Calculated properties

Within PBEsol, Si: silicon with 1 In and 2 Si added, in charge state +2, structure 6fcd45 is found to have a ΔE vs. initial structure of -1.36 eV.